First-principles data

monoclinic YSc3S6 (P21/m, No. 11) | r²SCAN | root-mean-square displacement of yttrium atoms along a at 298 K 0.084 Å | u_rms(Y) along b at 298 K 0.073 Å | u_rms of Y along c at 298 K 0.082 Å | root-mean-square displacement of scandium atoms along a at 298 K 0.093 Å | u_rms(Sc) along b at 298 K 0.083 Å | u_rms of Sc along c at 298 K 0.088 Å